(001) Zr3BS3 surface (P21/m)
functional: r²SCAN
workfunction: 4.8 eV

BaRhSn4 (Cmcm), (041) surface
functional: RPBE
workfunction: 3.5 eV

(110) Sc3GaN surface (Pm-3m)
functional: r2SCAN+rVV10
workfunction: 2.8 eV

(21-30) Th5Pb3 surface (P63/mcm)
functional: r²SCAN
workfunction: 3.5 eV